First-principles data

crystal	system	method	remark	reacting C-H distance at the transition state [Å]	reacting H-Ru distance at the transition state [Å]	reacting C-Ru distance at the transition state [Å]
clean Ru(0001)	reaction Ru(dmbd)(CO)3 → C9H9O3Ru* + H* (by C-H scission; Ru(dmbd)(CO)3 = tricarbonyl(2,3-dimethylbutadiene)ruthenium) at a full inhibitor layer of butanal (bound by butanal → C4H7O* + ½ H2; 3.8 per nm²), supercell area of 1.57 nm²	r2SCAN+rVV10	an unconfirmed saddle; the inhibitors move aside, over an unknown barrier	2.01	1.83	3.16